## MnCoPdNi (space group P4₂/mmc)
r2SCAN meta-GGA results
electronic DOS in a window of about ±0.4 eV centered on the Fermi energy: 0.602 states/eV per atom
spin polarization ratio near the Fermi energy: -47.56 %
maximum local spin moment: 3.710 μ_B

## Ti₄Mo₄C₃N₅ (space group P3m1), boron atom occupying a nitrogen lattice site (BN) (site 3 of 5), 20% B
DFT-LDA results
electronic DOS in a window of about ±0.4 eV centered on the Fermi energy: 0.595 states/eV per atom

## Ta3Si5C8 (space group P3m1)
sX-LDA results
electronic DOS in a window of about ±0.4 eV centered on the Fermi energy: 0.276 states/eV per atom

## V₄Mo₃ (space group R3̄m), neutral molybdenum vacancy defect (Va_Mo) (next to 8 V), 28-atom cell
GGA-PBEsol results
electronic DOS in a window of about ±0.4 eV centered on the Fermi energy: 0.964 states/eV per atom

## HfPd₁₂In₃ (space group P4/mmm), platinum atom occupying a palladium lattice site (PtPd) (site 2 of 5), 1 in 24
r2SCAN+SOC results
electronic DOS in a window of about ±0.4 eV centered on the Fermi energy: 0.587 states/eV per atom

## Nb3Ir (space group Pm-3n), As substituting for Ir, 1 in 8
r2SCAN meta-GGA results
electronic DOS in a window of about ±0.4 eV centered on the Fermi energy: 0.696 states/eV per atom

## Y₃Pt₂Zn₉ (space group C2/m), neutral platinum on the zinc site (PtZn) (5-fold site), 28-atom cell
BEEF-vdW results
electronic DOS in a window of about ±0.4 eV centered on the Fermi energy: 0.494 states/eV per atom

## V₅W₁₁ (space group P4/mmm), neutral tungsten on the vanadium site (W_V) (site 2 of 3), 32-atom cell
HSE06 hybrid DFT results
electronic DOS in a window of about ±0.4 eV centered on the Fermi energy: 0.375 states/eV per atom